Simulation summary

At the HSE06 level, Ag replacing Ge in ordered Ge<sub>0.25</sub>Si<sub>0.75</sub> in P-4m2, no. 115 (ordered structure, atoms exchanged with the bulk elements) (remark: not checked against measurements) shows a formation energy with the Fermi level at midgap of 2.95 eV, a favored charge state for the Fermi level at the gap center of 0.00 e, a formation energy (charge +1, Fermi level at VBM) of 2.68 eV, a formation energy (charge 0, Fermi level at VBM) of 2.95 eV and a formation energy (charge -1, Fermi level at VBM) of 3.51 eV.

According to r2SCAN with HSE06 band edges, interstitial Pd in 3C-SiC in F-43m (with the pure elements as reservoirs) (remark: a lower state may be missing; not checked against measurements) has a formation energy with the Fermi level at midgap of 7.72 eV and a favored charge state for the Fermi level at the gap center of 1 e.

At the HSE06 level, K on Mo's site in 2H-MoS2 in P63/mmc (with the pure elements as reservoirs) (remark: not converged with the cell's size; a lower state may be missing; a hybrid suits this metal reservoir poorly; not checked against measurements) shows a formation energy with the Fermi level at midgap of 7.61 eV, a favored charge state for the Fermi level at the gap center of -2 e and a formation energy (charge -2, Fermi level at VBM) of 9.06 eV.

According to HSE06, the F interstitial in rhombohedral GeTe (chemical potentials referenced to the elemental phases) (remark: a lower state may be missing; not checked against measurements) has a formation energy with the Fermi level at midgap of -1.87 eV, a favored charge state for the Fermi level at the gap center of -1 e, a formation energy (charge +1, Fermi level at VBM) of -1.62 eV and a formation energy (charge -1, Fermi level at VBM) of -1.51 eV.

At the rev-vdW-DF2 with HSE06 band edges level, Ba replacing Hf in monoclinic HfO<sub>2</sub> (chemical potentials referenced to the elemental phases) (remark: not converged with the cell's size; not checked against measurements) shows a formation energy with the Fermi level at midgap of 6.16 eV and a favored charge state for the Fermi level at the gap center of -2 e.

At the r2SCAN+rVV10 with HSE06 band edges level, the Ti interstitial in monoclinic As<sub>2</sub>Se<sub>3</sub> (under the most favourable growth conditions for the dopant, Δμ_Ti = -3.47 eV relative to the elemental phase) (remark: a lower state may be missing; not checked against measurements) shows a formation energy with the Fermi level at midgap of 2.42 eV.

At the r2SCAN with HSE06 band edges level, Li replacing Si in β-Si<sub>3</sub>N<sub>4</sub> (chemical potentials referenced to the elemental phases) (remark: an unsure finite-size correction; not checked against measurements) shows a formation energy with the Fermi level at midgap of 3.88 eV and a favored charge state for the Fermi level at the gap center of -3 e.

At the HSE06 level, the As interstitial in ZnSe (chemical potentials referenced to the elemental phases) (remark: a lower state may be missing; not checked against measurements) shows a formation energy with the Fermi level at midgap of 3.59 eV, a favored charge state for the Fermi level at the gap center of 1 e, a formation energy (charge +1, Fermi level at VBM) of 2.38 eV, a formation energy (charge 0, Fermi level at VBM) of 3.91 eV and a formation energy (charge -1, Fermi level at VBM) of 5.56 eV.

According to HSE06, Er replacing Si in quartz (SiO<sub>2</sub>) in P3<sub>2</sub>21, no. 154 (chemical potentials referenced to the elemental phases) (remark: the guest's 4f shell is frozen; not checked against measurements) has a formation energy with the Fermi level at midgap of 1.24 eV, a favored charge state for the Fermi level at the gap center of -1 e and a formation energy (charge -1, Fermi level at VBM) of 5.15 eV.

At the rev-vdW-DF2 with HSE06 band edges level, the H interstitial in BN in F-43m, no. 216 (chemical potentials referenced to the elemental phases) (remark: not checked against measurements) shows a formation energy with the Fermi level at midgap of 4.28 eV and a favored charge state for the Fermi level at the gap center of 1 e.

According to r2SCAN with HSE06 band edges, the Ti interstitial in ordered Ga<sub>0.125</sub>Al<sub>0.875</sub>N in Cm, no. 8 (chemically ordered alloy, growth conditions giving the lowest formation energy, Δμ(Ti) = -2.6 eV with respect to elemental Ti) (remark: a lower state may be missing; not checked against measurements) has a formation energy with the Fermi level at midgap of 7.95 eV.

According to HSE06, As replacing N in InN (chemical potentials referenced to the elemental phases) (remark: an unsure finite-size correction; not checked against measurements) has a formation energy with the Fermi level at midgap of 0.97 eV, a favored charge state for the Fermi level at the gap center of 0.00 e and a formation energy (charge 0, Fermi level at VBM) of 0.97 eV.

At the rev-vdW-DF2 with HSE06 band edges level, Hf replacing B in Al<sub>7</sub>BN<sub>8</sub> in Cm, no. 8 (ordered structure, atoms exchanged with the bulk elements) (remark: not converged with the cell's size; not checked against measurements) shows a formation energy with the Fermi level at midgap of -2.03 eV and a favored charge state for the Fermi level at the gap center of 1 e.

According to HSE06, interstitial As in ceria (CeO2) in Fm-3m (with the pure elements as reservoirs) (remark: a lower state may be missing; not checked against measurements) has a formation energy with the Fermi level at midgap of 1.77 eV, a favored charge state for the Fermi level at the gap center of 3 e, a formation energy (charge +3, Fermi level at VBM) of -3.67 eV, a formation energy (charge +2, Fermi level at VBM) of -0.88 eV, a formation energy (charge 0, Fermi level at VBM) of 5.23 eV and a formation energy (charge -1, Fermi level at VBM) of 8.50 eV.

At the rev-vdW-DF2 with HSE06 band edges level, the Na interstitial in ordered Hf<sub>0.5</sub>Zr<sub>0.5</sub>O<sub>2</sub> in P2<sub>1</sub>, no. 4 (ordered structure, atoms exchanged with the bulk elements) (remark: a lower state may be missing; not checked against measurements) shows a formation energy with the Fermi level at midgap of 2.31 eV and a favored charge state for the Fermi level at the gap center of 1 e.

At the r2SCAN with HSE06 band edges level, Re replacing Zn in ZnInGaO<sub>4</sub> in R3m, no. 160 (chemical potentials referenced to the elemental phases) (remark: an unsure finite-size correction; not checked against measurements) shows a formation energy with the Fermi level at midgap of -0.06 eV and a favored charge state for the Fermi level at the gap center of 3 e.

At the HSE06 level, Zr on Cd's site in zinc-blende CdS in F-43m (with the pure elements as reservoirs) (remark: a hybrid suits this metal reservoir poorly; not checked against measurements) shows a formation energy with the Fermi level at midgap of -2.22 eV, a favored charge state for the Fermi level at the gap center of 2 e, a formation energy (charge +2, Fermi level at VBM) of -4.33 eV and a formation energy (charge +1, Fermi level at VBM) of -2.40 eV.

According to rev-vdW-DF2 with HSE06 band edges, As replacing O in cubic Y<sub>2</sub>O<sub>3</sub> in Ia-3, no. 206 (chemical potentials referenced to the elemental phases) (remark: not checked against measurements) has a formation energy with the Fermi level at midgap of 7.22 eV and a favored charge state for the Fermi level at the gap center of 1 e.

According to HSE06, the Ti interstitial in monoclinic ZrO<sub>2</sub> in P2<sub>1</sub>/c, no. 14 (chemical potentials referenced to the elemental phases) (remark: a lower state may be missing; a hybrid suits this metal reservoir poorly; not checked against measurements) has a formation energy with the Fermi level at midgap of -1.19 eV, a favored charge state for the Fermi level at the gap center of 3 e, a formation energy (charge +4, Fermi level at VBM) of -11.63 eV, a formation energy (charge +3, Fermi level at VBM) of -9.09 eV, a formation energy (charge +2, Fermi level at VBM) of -5.86 eV and a formation energy (charge +1, Fermi level at VBM) of -1.76 eV.

At the r2SCAN with HSE06 band edges level, As replacing Mg in rutile MgF<sub>2</sub> in P4<sub>2</sub>/mnm, no. 136 (chemical potentials referenced to the elemental phases) (remark: not checked against measurements) shows a formation energy with the Fermi level at midgap of 7.38 eV and a favored charge state for the Fermi level at the gap center of 1 e.

At the HSE06 level, Cl replacing O in cubic Sc<sub>2</sub>O<sub>3</sub> (chemical potentials referenced to the elemental phases) (remark: not checked against measurements) shows a formation energy with the Fermi level at midgap of 3.26 eV, a favored charge state for the Fermi level at the gap center of 1 e, a formation energy (charge +1, Fermi level at VBM) of 0.40 eV, a formation energy (charge 0, Fermi level at VBM) of 5.47 eV and a formation energy (charge -1, Fermi level at VBM) of 10.81 eV.

At the HSE06 level, F replacing O in rutile SnO<sub>2</sub> (chemical potentials referenced to the elemental phases) (remark: not checked against measurements) shows a formation energy with the Fermi level at midgap of -1.85 eV, a favored charge state for the Fermi level at the gap center of 1 e and a formation energy (charge +1, Fermi level at VBM) of -3.28 eV.

According to HSE06, the N interstitial in ordered PbZr<sub>0.5</sub>Ti<sub>0.5</sub>O<sub>3</sub> in R3m, no. 160 (chemical potentials referenced to the elemental phases) (remark: a lower state may be missing; not checked against measurements) has a formation energy with the Fermi level at midgap of 3.70 eV, a favored charge state for the Fermi level at the gap center of -1 e, a formation energy (charge +3, Fermi level at VBM) of -0.81 eV, a formation energy (charge 0, Fermi level at VBM) of 3.93 eV and a formation energy (charge -1, Fermi level at VBM) of 5.67 eV.

According to r2SCAN with HSE06 band edges, P on Ge's site in zinc-blende GeSi in F-43m (with the pure elements as reservoirs) (remark: not checked against measurements) has a formation energy with the Fermi level at midgap of 0.21 eV and a favored charge state for the Fermi level at the gap center of 1 e.